- Ta2Co21B6 (space group Fm-3m): r2SCAN theoretical band gap Eg 0.00 eV